compound & theory & remark & ΔE$_{rxn}$ (species adsorbed separately) [eV] \\
\hline
reaction RuCp(CO)* → Ru(Cp)* + CO* on Ru(10-15) & optB88-vdW//rev-vdW-DF2 & this method puts whole depositions too far uphill & -0.11 \\
the reaction Mo(CO)2(NO)* → Mo(CO)2* + NO* on Mo(321) & rev-vdW-DF2 & this method puts whole depositions too far uphill & 0.07 \\